Computed values

Crystal & Space group & Functional & Computed band gap [eV] \\
\hline
Ba₂Ag & P3̄m1, No. 164 & r2SCAN+SOC & 0.00 \\